Simulation summary

Ag2CdHfS2Te2 in Fmm2 / vdW-DF3-opt2 (remark: doubtful) / effective mass of electrons: 0.67 m0
cubic TaTiMn₄ in F4̄3m, No. 216 / PET-OMat-S (machine-learned potential) / G_VRH: 55.75 GPa / polycrystalline Young's modulus (Hill): 152.2 GPa / C11: 250.4 GPa / C12: 155.8 GPa / C44: 62.21 GPa / Hill-averaged Poisson ratio: 0.365
rhombohedral Na₂InSbBr₆ in R3, No. 146 / PBEsol / mh* (harmonic average over directions): 0.441 m0 / G_VRH: 4.97 GPa / polycrystalline Young's modulus (Hill): 13.57 GPa / C11: 22.06 GPa / C12: 14.10 GPa / C13: 14.23 GPa
trigonal AcCuSeO₆ in P312, No. 149 / SevenNet-l3i5+D3(BJ) (machine-learned potential) / formation enthalpy: -1.4 eV per atom
trigonal carborundum in P3m1, No. 156, -1.5% uniaxial strain along [11-20] / non-SCC DFTB (tight binding) / lowest Γ-point phonon frequency excluding acoustic modes (imaginary reported as negative): 174.1 cm^-1
orthorhombic KHg₂AlS₄ in I222, No. 23, at 0.5 GPa / HSE06 / calculated Eg: 2.6 eV
tetragonal Ir₂MnGa in P4/mmm, No. 123 / r2SCAN / lowest Γ-point phonon frequency excluding acoustic modes (imaginary reported as negative): 105.7 cm^-1
tetragonal BaCd₂AgZn in I4mm, No. 107 / r2SCAN+D3(BJ)+SOC / volume: 25 Å3/atom
tetragonal CuIn₄AlSe₈ in P4̄2m, No. 111 / r2SCAN (remark: without LO-TO splitting) / highest phonon wavenumber at q = 0 (without LO–TO splitting): 362 cm^-1
VW3CN3 in Amm2 / HSE06 / calculated Eg: 0.0 eV
WPtRh in P4/nmm, on the lattice of WPtCu / PET-OMat-S (machine-learned potential) (remark: without LO-TO splitting) / highest phonon wavenumber at q = 0 (without LO–TO splitting): 259 cm^-1
TiBiS2 in P-6m2 / PET-OMat-S (machine-learned potential) / B0: 70 GPa
rhombohedral carbonyl sulphide in R3m, No. 160, at 4.5 GPa / HSE06+D3 / calculated Eg: 5.4 eV
Ta2NbCN2 in Imm2 / PBEsol+DMFT / largest lasting magnetic moment of any d shell in the paramagnetic regime: 0.052 Bohr magnetons / max. instantaneous d moment: 1.603 Bohr magnetons / ratio of the quasiparticle effective mass to the band mass: 1.021
InGaAl2N4 in I-42m, -1.2% biaxial strain in the (001) plane / mBEEF / E_strained − E_unstrained: 3.667 meV atom⁻¹ / average of the two in-plane principal stresses (tension taken as positive): -3.479 GPa
rhombohedral Mo₃CP₂ in R32, No. 155 / SCAN / density of states within about 0.4 eV of the Fermi energy: 0.418 states/eV per atom / ΔE_mix vs. P6̄m2 MoP and P6̄m2 MoC: 185.3 meV atom⁻¹
monoclinic Pb₃S₂Se in C2/c, No. 15 / PBEsol (remark: without LO-TO splitting) / highest phonon wavenumber at q = 0 (without LO–TO splitting): 209 cm^-1
rhombohedral GeSc₂STe₃ in R3m, No. 160, -1% biaxial strain in the (0001) plane / r2SCAN+rVV10 (remark: without LO-TO splitting) / highest phonon wavenumber at q = 0 (without LO–TO splitting): 295 cm^-1
orthorhombic Ta₂NbN₃ in Amm2, No. 38 / LAK / density of states within about 0.2 eV of the Fermi energy: 0.028 states/eV per atom
rhombohedral PbCaS₂ in R3̄m, No. 166 / PBEsol / directionally averaged long-wavelength refractive index: 2.778
tetragonal MgIn₈ in I4/mmm, No. 139 / N12 (remark: doubtful) / density of states within about 0.2 eV of the Fermi energy: 0.410 states/eV per atom
TiO2(B) in C2/m, +1% uniaxial strain along [010], other dimensions held / r2SCAN / lowest Γ-point phonon frequency excluding acoustic modes (imaginary reported as negative): 115.7 cm^-1 / ε∞ (isotropic average): 5.550 / directionally averaged long-wavelength refractive index: 2.356 [measured: unstrained TiO2 (anatase, I41/amd): refractive index = 2.5612 (at 589.3 nm); unstrained TiO2 (rutile, P42/mnm): electronic permittivity = 7.37 (weighted mean over directions)]
trigonal ordered Mg₀.₅Hg₀.₅S in P3m1, No. 156 / PBEsol / formation enthalpy: -0.8 eV per atom
tetragonal Mo₃Rh₂Pt in P4/mmm, No. 123 / r2SCAN / formation enthalpy: -0.2 eV per atom